crystal; symmetry; case; method; remark; charge transition level ε(+1/0) in the bulk, relative to the VBM [eV]; charge transition level ε(0/-1) in the bulk, relative to the VBM [eV]
Si (silicon); Fd-3m; Fe_Si at the 60° perfect dislocation, Burgers vector 1/2⟨110⟩, line along ⟨110⟩, glide plane (111), core structure: glide set, with a 5/7 ring and its core atoms paired along the line, one defect per 15.4 Å of line; r2SCAN; not checked against measurements; 0.07; 0.34